{"formula": "non-crystalline In–Ga–Zn oxide with [In]:[Ga]:[Zn] = 1:3:2", "case": "O atom (bonded to 1 In and 2 Ga; to 2 Ga and 1 Zn without the defect; 3.88 Å from the defect) at an O vacancy holding one H (charge -1; as H on metal; the missing O was bonded to 1 In, 1 Ga and 1 Zn; nearest metals Zn at 1.8 Å, In at 2.3 Å, Ga at 2.8 Å, Zn at 3.2 Å and Ga at 3.5 Å)", "xc": "HSE06 on r2SCAN geometries", "remark": "such values missed their lab check; a learned potential made the glass; metals trap two of the electrons, and in HSE06 such forms are almost never as stable as charge +1; includes a lasting rearrangement of the glass", "C_Q(¹⁷O) [MHz]": 4.62}
{"formula": "GaN, layered hexagonal, buckling suppressed by constraint, Y dopant on 33.3% of cation sites", "case": "εxx = εyy = +2% referred to the wurtzite phase's (0001) plane, one SQS realization, Ga32Y16N48", "xc": "DFT (LDA)", "remark": "not checked against measurements", "energy relative to the wz film [meV per formula unit]": 242.7}
{"formula": "NiSi", "sg": "Pnma", "case": "fluorine trapped by the nickel vacancy", "xc": "RPBE on rescaled r2SCAN geometries", "remark": "not checked against measurements", "log₁₀(N_vac/N_host) for a trapped F fraction of 0.5 at T = 100 °C": -24.0, "log₁₀(N_vac/N_host) for a trapped F fraction of 0.5 at T = 400 °C": -13.4, "log₁₀(N_vac/N_host) for a trapped F fraction of 0.5 at T = 800 °C": -8.5}
{"formula": "cubic InP", "sg": "F-43m", "case": "V_P, q = +3, defect density 1×10²⁰ cm⁻³, without phonon-carrier scattering", "xc": "PBEsol (partly with r2SCAN force constants) + T-matrix and Boltzmann transport", "remark": "the same calculation in r2SCAN missed its lab check on dopants that give free carriers; the defect's scattering is probably a little low; a lower structure may have been missed; this charge state may not be the stable one", "mean defect scattering rate of 0.5 THz phonons [ns⁻¹]": 0.56, "mean defect scattering rate of 1 THz phonons [ns⁻¹]": 17, "mean defect scattering rate of 1.5 THz phonons [ns⁻¹]": 120, "mean defect scattering rate of 2 THz phonons [ns⁻¹]": 100, "mean defect scattering rate of 3 THz phonons [ns⁻¹]": 38}